Tl2RuCl2Br4 in C2/m, ε_biax = -2.25% in the (010) plane, all other strains zero / r²SCAN / density of states N(E) averaged over approximately E_F ± 0.2 eV: 0.203 states/eV per atom / DOS spin polarization near E_F: -99.25 % / maximum atom-resolved spin moment: 1.483 μ_B / energy relative to the unstrained structure: 4.852 meV/atom / average in-plane stress (σ_xx + σ_yy)/2 (tensile > 0): -1.094 GPa
Ti2GaC MAX phase in P6_3/mmc, +2.4% [0001] uniaxial strain, lateral dimensions fixed / MS-PBEl / density of states N(E) averaged over approximately E_F ± 0.2 eV: 0.333 states/eV per atom / energy relative to the unstrained structure: 6.033 meV/atom / σ_uniaxial (tensile > 0): 5.287 GPa
W2Ru3IrCo2 in Pmm2 / r²SCAN / density of states N(E) averaged over approximately E_F ± 0.2 eV: 0.660 states/eV per atom
PtTa2S2Se4 in P3m1 / optB88-vdW / density of states N(E) averaged over approximately E_F ± 0.2 eV: 0.737 states/eV per atom
V2Pt3Zn in P4/mmm, +1.6% isotropic strain within the (110) plane / SCAN / density of states N(E) averaged over approximately E_F ± 0.2 eV: 0.538 states/eV per atom
PdSe in P6_3/mmc / vdW-DF3-opt2 / density of states N(E) averaged over approximately E_F ± 0.2 eV: 0.493 states/eV per atom / ΔE relative to R-3m: -54.18 meV/atom
Fe3Pt in P2/m / PBEsol+SOC / density of states N(E) averaged over approximately E_F ± 0.2 eV: 0.775 states/eV per atom / maximum atom-resolved spin moment: 2.690 μ_B / largest orbital moment magnitude on any atom: 0.063 μ_B; vs expt.: Fe3Pt (ordered fcc, Pm-3m): ordered moment = 2.7 μB (for Fe)
Y2Ga2Ge2N in I4/mmm / GGA-PBEsol / density of states N(E) averaged over approximately E_F ± 0.2 eV: 0.404 states/eV per atom
Hf2OsIn in P4/mmm, at the lattice parameters of Hf2FeIn / HSE / density of states N(E) averaged over approximately E_F ± 0.2 eV: 0.567 states/eV per atom
CuO2F in C2221, -3% biaxial strain in the (001) plane / rev-vdW-DF2 / density of states N(E) averaged over approximately E_F ± 0.2 eV: 0.197 states/eV per atom / energy relative to the unstrained structure: 8.717 meV/atom / average in-plane stress (σ_xx + σ_yy)/2 (tensile > 0): -3.995 GPa
BaZnIn in P-6m2 / DFT-LDA / density of states N(E) averaged over approximately E_F ± 0.2 eV: 0.716 states/eV per atom / average v_F: 3.763 10⁵ m/s
rock-salt NbC in Fm-3m, +2.25% shear strain between [110] and [001] / vdW-DF2 (remark: doubtful: the differences between the cells may be largely numerical noise or rounding) / density of states N(E) averaged over approximately E_F ± 0.2 eV: 0.409 states/eV per atom / average v_F: 7.318 10⁵ m/s
TiNiCu2 in P2_1/m, -1% isotropic strain within the (001) plane / r²SCAN / density of states N(E) averaged over approximately E_F ± 0.2 eV: 0.602 states/eV per atom / energy relative to the unstrained structure: 2.284 meV/atom / average in-plane stress (σ_xx + σ_yy)/2 (tensile > 0): -2.938 GPa
FeSi-type PdAl / WC / density of states N(E) averaged over approximately E_F ± 0.2 eV: 0.269 states/eV per atom
Mo5Ru3Ni2 in Cm, 7.5 GPa / r²SCAN+rVV10 / density of states N(E) averaged over approximately E_F ± 0.2 eV: 0.866 states/eV per atom
W5Mo4 in I4/mmm, +3% [110] uniaxial strain / GGA-PBEsol / density of states N(E) averaged over approximately E_F ± 0.2 eV: 0.527 states/eV per atom / energy relative to the unstrained structure: 15.63 meV/atom / σ_uniaxial (tensile > 0): 10.48 GPa
TaNi2B4 in Immm / GGA-PBEsol / density of states N(E) averaged over approximately E_F ± 0.2 eV: 0.390 states/eV per atom
Mn2FeCo in Amm2, +1% biaxial strain in the (001) plane, other dimensions held / BEEF-vdW / density of states N(E) averaged over approximately E_F ± 0.2 eV: 1.371 states/eV per atom
Ag3Ir2Co5 in P3m1 / r²SCAN / density of states N(E) averaged over approximately E_F ± 0.2 eV: 0.713 states/eV per atom / DOS spin polarization near E_F: -55.00 % / maximum atom-resolved spin moment: 2.108 μ_B
Fe3PtO in Pm-3m, magnetic moments in a 120° arrangement / DFT-LDA / density of states N(E) averaged over approximately E_F ± 0.2 eV: 1.475 states/eV per atom / maximum atom-resolved spin moment: 1.989 μ_B / energy relative to the FM-initialized state: 219.8 meV per Fe atom
Ag2CeN2 in P-3m1 / r²SCAN / density of states N(E) averaged over approximately E_F ± 0.2 eV: 0.119 states/eV per atom
V6NiSi in Pm-3 / r²SCAN / density of states N(E) averaged over approximately E_F ± 0.2 eV: 1.095 states/eV per atom / DOS spin polarization near E_F: 33.28 % / maximum atom-resolved spin moment: 0.354 μ_B
Sn in Pm-3m / rev-vdW-DF2 / density of states N(E) averaged over approximately E_F ± 0.2 eV: 0.623 states/eV per atom / isotropic shear modulus μ (Hill approximation): 13.69 GPa / E_VRH: 37.01 GPa / single-crystal elastic constant C44: 4.10 GPa / Hill-averaged Poisson ratio: 0.352; vs expt.: Sn (I41/amd): Young's modulus = 55 GPa (polycrystal, rolled), Poisson's ratio = 0.34 (298 K); Sn (tetragonal, I41/amd): shear modulus = 18.4 GPa
ScNiGa5 in P4/mmm / r²SCAN / density of states N(E) averaged over approximately E_F ± 0.2 eV: 0.334 states/eV per atom / isotropic shear modulus μ (Hill approximation): 49.34 GPa / E_VRH: 126.6 GPa / single-crystal elastic constant C11: 191.9 GPa / single-crystal elastic constant C12: 28.09 GPa / single-crystal elastic constant C13: 65.02 GPa